{"compound": "β-Si3N4(0001) with NH2 at 6.0 × 10¹⁴ cm⁻² and NH at 6.0 × 10¹⁴ cm⁻²", "system": "reaction N-SiH2I* + NH2 → N-SiH2(NH2)* + I (ligand's substitution by a radical; following N-H* + SiH2I2 → N-SiH2I* + HI; the grafted Si is bonded to one NH of the surface), 1.50 nm² cell", "method": "HSE06-D3(BJ)//r2SCAN+rVV10", "remark": "not checked against measurements; its electronic state is in doubt", "E(adsorbed products before desorption) − E(separated reactants) [eV]": -1.33, "desorption energy of the gas-phase product [eV]": 0.48}
{"compound": "reaction HMe-amd* → Me-amd* + H* on Rh(111)", "system": "HMe-amd: N,N'-dimethylacetamidine, Me-amd: N,N'-dimethylacetamidinate", "method": "rev-vdW-DF2", "remark": "not checked against measurements", "ΔE_rxn (species adsorbed separately) [eV]": -0.05}
{"compound": "the reaction TiI4* → TiI3* + I* on Si/Ti-terminated Ti5Si3(0001)", "method": "RPBE//rev-vdW-DF2", "remark": "this method puts whole depositions too far uphill; its magnetic state may differ from rev-vdW-DF2's; the program warned about an electronic state", "ΔE_rxn (species adsorbed separately) [eV]": -2.34}
{"compound": "mono-Cl-terminated Ge(111), one Cl per top-layer Ge", "system": "etch step (*Ge)GeCl3 + HCl(g) → *GeH + GeCl4(g) (HCl breaking the last Ge-Ge back bond; once the site has reacted with 2 HCl), 1.25 nm² cell", "method": "rev-vdW-DF2//r2SCAN+rVV10", "remark": "not checked against measurements; includes the strain of a crowded layer; other bonds change too", "ΔE_rxn (separated reactants → separated products) [eV]": -1.13, "energy of reaction from the isolated reactants to the adsorbed products, without desorption [eV]": -1.56, "product desorption energy [eV]": 0.43}